We ran DFT-HSE06 on InAl4P5 [Imm2] (+4.5% shear strain between [100] and [001]) and found that its computed band gap is 2.0 eV. We ran DFT-HSE06 on AuO4Sr2 [I4/mmm] and found that its density of electronic states g(E) within roughly 0.2 eV on either side of the Fermi level is 0.048 states/eV per atom.